Simulation summary

crystal & space group & system & method & remark & result \\
\hline
Ga$_{4}$BP$_{4}$Sb & R3m & under 12 GPa & PET-OMAD-S (machine-learned potential) & - & volume per atom 17 Å^3/atom \\
YSc5N6 & P-3m1 & - & DFT-PBEsol & - & elastic stiffness constant C$_{33}$ 420.2 GPa; elastic stiffness constant C$_{44}$ 155.1 GPa; ν (Hill average) 0.196; longitudinal acoustic velocity (polycrystalline average) 9.324 km s⁻¹; transverse acoustic velocity v$_{T}$ in polycrystalline form 5.734 km s⁻¹; Debye temperature from elastic constants 831.0 K \\
HgCd4SeTe4 & R3m & - & PET-OMAD-S+D3(BJ) (machine-learned potential) & - & softest optical mode frequency at q = 0 (negative if unstable) 13.34 cm⁻¹ \\
Cu$_{2}$CdSiSeSTe$_{2}$ & P1 & - & MACE-MPA-0 (machine-learned potential) & - & polycrystalline shear modulus in the Voigt-Reuss-Hill approximation 19.50 GPa; isotropic Young's modulus in the Voigt–Reuss–Hill (VRH) scheme 51.82 GPa; highest Γ-point phonon frequency of the simulation cell 392.4 cm⁻¹; energy of mixing ΔE$_{mix}$ (reference states: Cu$_{2}$CdSiS$_{2}$Te$_{2}$ and Cu$_{2}$CdSiSe$_{2}$Te$_{2}$, both in space group C2) -1.571 meV per atom; ν (Hill average) 0.329; longitudinal acoustic velocity (polycrystalline average) 3.816 km s⁻¹ \\
Be$_{2}$Si$_{2}$P$_{3}$Bi & C2 & - & DFT-r2SCAN & - & computed minimum direct band gap 0.931 eV \\
Hf3TiO8 & I-42m & - & DFT-HSE06 & - & computed minimum direct band gap 5.404 eV \\
MgCd$_{4}$ZnO$_{6}$ & Pm & - & SevenNet-l3i5 (machine-learned potential) & - & volume per atom 19 Å^3/atom \\
ordered Mg$_{0.75}$Zn$_{0.25}$Se & R-3m & under 5 GPa & DFT-r2SCAN & - & directionally averaged lattice thermal conductivity κ$_{L}$ at 300 K 2.889 W/m-K; κ$_{lat}$ ⊥ c at 300 K 2.823 W/m-K; c-axis component of the lattice thermal conductivity tensor at 300 K 3.022 W/m-K; directionally averaged lattice thermal conductivity at 300 K without isotope scattering 2.941 W/m-K \\
NaSnAs & P3m1 & - & DFT-PBEsol & doubtful & average ε$_{∞}$ 13.07; orientationally averaged refractive index in the long-wavelength limit 3.616 \\
2H delafossite CuAlO$_{2}$ & - & ε$_{biax}$ = +0.8% in the (10-10) plane & HSEsol & - & computed E$_{g}$ 3.5 eV \\
TiHfTaGe$_{6}$ & P2 & under 4.5 GPa & DFT-r2SCAN & - & softest optical mode frequency at q = 0 (negative if unstable) 87.00 cm⁻¹ \\
chalcopyrite MgSiN$_{2}$ & - & - & DFT-PBEsol & - & volume per atom 11 Å^3/atom \\
NbMoSeTe$_{3}$ & P3m1 & ε$_{biax}$ = +3% in the (0001) plane & optB86b-vdW & doubtful: a missing or small moment may come from starting with too little spin, or none & magnetic moment 0.0 μB/atom \\
Hg$_{4}$ZnSe$_{2}$Te$_{3}$ & R3m & - & DFT-HSE06 & - & computed E$_{g}$ 0.0 eV \\
CO2 & R-3m & at 3 GPa & MACE-MPA-0+D3(BJ) (machine-learned potential) & - & softest optical mode frequency at q = 0 (negative if unstable) 185.2 cm⁻¹ \\
Ti$_{2}$Zr$_{2}$GeSi & P4mm & - & MACE-MPA-0 (machine-learned potential) & - & polycrystalline shear modulus in the Voigt-Reuss-Hill approximation 52.74 GPa; isotropic Young's modulus in the Voigt–Reuss–Hill (VRH) scheme 137.6 GPa; elastic stiffness constant C$_{11}$ 144.9 GPa; elastic stiffness constant C$_{12}$ 109.4 GPa; elastic stiffness constant C$_{13}$ 71.97 GPa; elastic stiffness constant C$_{33}$ 278.1 GPa \\
Ga$_{5}$PAs$_{2}$Sb$_{2}$ & Imm2 & - & M06 & - & computed minimum direct band gap 1.307 eV \\
TlCu$_{2}$Bi & Pmmn & - & DFT-r2SCAN & without LO-TO splitting & ω$_{max}$(Γ) 189 cm⁻¹ \\
CsDyS2 & P63/mmc & - & PET-OMat-S (machine-learned potential) & - & volume per atom 29 Å^3/atom \\
Sr2CdH6 & Fm-3m & - & DFT (LDA) & doubtful & average ε$_{∞}$ 6.700; orientationally averaged refractive index in the long-wavelength limit 2.588 \\
LuScAu$_{2}$O$_{6}$ & P2/m & cell parameters taken from ScGaAu$_{2}$O$_{6}$ & DFT-PBEsol & without LO-TO splitting & ω$_{max}$(Γ) 829 cm⁻¹ \\
Ir$_{2}$CdAl & P4/mmm & - & vdW-DF3-opt2 & - & formation energy -0.4 eV/atom \\
Ga$_{2}$SbS$_{4}$ & I4/m & ε$_{biax}$ = +1.6% in the (001) plane & DFT-r2SCAN & - & strain energy 1.690 meV per atom; half-trace of the in-plane stress tensor (compression negative) 0.595 GPa \\
MgHgSi2P4 & I-4 & - & MVS & doubtful & hole conductivity effective mass (directional harmonic mean) 0.411 m_0 \\